First-principles data

* Pt2ZrMgSr (I-4m2, #119): DFT-PBEsol cell volume per atom 22.2 Å³ per atom
* BiGaF6 (R-3), -1% biaxial strain in the (11-20) plane: DFT (r2SCAN) cell volume per atom 14.3 Å³ per atom
* NbHfO4 (I-4m2, #119): DFT-PBEsol cell volume per atom 13.4 Å³ per atom
* AgLu2Mg (Fm-3m, #225): OFR2 cell volume per atom 23.1 Å³ per atom